Calculations on one Ne atom in ZrSiO4 in non-crystalline form with transition-state theory on r²SCAN on r²SCAN+rVV10 geometries (remark: not checked against measurements; a learned potential made the glass; uncertain by an order of magnitude or more; a real film may be far more permeable) yield a log₁₀[P/(mol m⁻¹ s⁻¹ Pa⁻¹)] for the dilute gas at 25 °C, 5-cell median of -36.3, a log₁₀[P/(mol m⁻¹ s⁻¹ Pa⁻¹)] for the dilute gas at 200 °C, 5-cell median of -28.0, a log₁₀[P/(mol m⁻¹ s⁻¹ Pa⁻¹)] for the dilute gas at 400 °C, 5-cell median of -23.7 and a log₁₀[P/(mol m⁻¹ s⁻¹ Pa⁻¹)] for the dilute gas at 900 °C, 5-cell median of -19.4.

Calculations on one Xe atom in H12Si108 model of a-Si:H with 10% H with transition-state theory on r²SCAN+rVV10 (remark: not checked against measurements; a learned potential made the glass; uncertain by an order of magnitude or more; a real film may be far more permeable; in some cells what the saddle joins is unconfirmed, or the barrier is only a lower bound for its path, or another electronic state may be lower, or a lower path may be missing, or one of the path's saddles is unconfirmed, so the barrier may be too low) yield a log₁₀[P/(mol m⁻¹ s⁻¹ Pa⁻¹)] for the dilute gas at 25 °C, 5-cell median of -119.9, a log₁₀[P/(mol m⁻¹ s⁻¹ Pa⁻¹)] for the dilute gas at 200 °C, 5-cell median of -81.0 and a log₁₀[P/(mol m⁻¹ s⁻¹ Pa⁻¹)] for the dilute gas at 400 °C, 5-cell median of -61.3.